Simulation summary

Formula & Symmetry & Case & Method & ε$_{s}$ (AMSET input) & Effective phonon energy for polar optical scattering [meV] \\
\hline
NaNbO$_{2}$ & P6$_{3}$/mmc & temperature: 300, bands: hse06, carriers: holes, doping: 19 & phonons at Γ and the response to a field (r2SCAN) & 10.7 & 59 \\